Calculated properties

Calculations on TaMoV2GeSi in Pm with r²SCAN yield a volume of 14.5 Å³ per atom.